Simulation summary

Q: What does DFT-r2SCAN give for Y2ScZn3 (space group P-3m1)?
A: The ε″ (interband, 3 eV) is 13 and the ε″ (interband, 5 eV) is 5.5.

Q: What does DFT-r2SCAN give for beta-Nb2N (space group P-31m)?
A: The ε″ (interband, 0.5 eV) is 24, the ε″ (interband, 0.75 eV) is 21, the ε″ (interband, 1 eV) is 25, the ε″ (interband, 1.25 eV) is 35, the ε″ (interband, 1.5 eV) is 37 and the ε″ (interband, 2 eV) is 26.